## TiAl3 (space group I4/mmm), Cr on Al's site, the lowest of the inequivalent sites
RPBE on r2SCAN geometries results
atomic magnetic moment of chromium: 2.67 μB

## TiSi2 (titanium disilicide) (space group No. 63), chromium-for-titanium substitution (Cr_Ti)
PBEsol on r2SCAN geometries results
atomic magnetic moment of chromium: 0.98 μB

## Ti2CN (space group I41/amd), Cr migration by the vacancy mechanism, an ordered alloy, on Ti's site, paired with a vacancy of Ti
optB86b-vdW on r2SCAN geometries results
m_Cr at the TS: 0.63 μB

## Mo3Al (space group No. 223), chromium diffusing by the vacancy mechanism, replacing molybdenum, with a molybdenum-site vacancy as its partner
PBEsol on r2SCAN geometries results
m_Cr at the TS: 0 μB